At the an independent-particle absorption spectrum (r²SCAN, shifted to r²SCAN+rVV10's gap) level, Ba2Na2Po2O [I4/mmm, #139] shows a calculated absorption onset relative to the band gap of 0.31 eV. At the an independent-particle absorption spectrum (r²SCAN+rVV10, shifted to HSE06's gap) level, C-type Sc2O3 (gap: HSE06, wavelength: 589, thickness: 500) shows a calculated absorption onset relative to the band gap of 0.57 eV, an index of refraction at 589 nm of 2.02 and a 589 nm birefringence of 0.000. Experimentally, it has a refractive index of 1.99. At the r2SCAN level, Li2MgGeS4 [P-42m] (gap: own, wavelength: 589, thickness: 500) shows a calculated absorption onset relative to the band gap of 0.62 eV, a calculated Kane energy at the minimum direct band gap of 0.00 eV, a variation of the optical absorption onset with polarisation of 0.16 eV, an α(589 nm) of 0.00 per μm, a theoretical maximum solar cell efficiency for a film 500 nm thick of 0.0 % and an index of refraction at 589 nm of 1.95. According to an independent-particle absorption spectrum (r²SCAN+rVV10, shifted to HSE06's gap), TiRb2As2 [Ibam, #72] (gap: HSE06, wavelength: 589, thickness: 500) has a calculated absorption onset relative to the band gap of 0.07 eV, a variation of the optical absorption onset with polarisation of 0.91 eV, an α(589 nm) of 8.73 per μm, a theoretical maximum solar cell efficiency for a film 500 nm thick of 28.5 %, an index of refraction at 589 nm of 2.70 and a 589 nm birefringence of 0.789.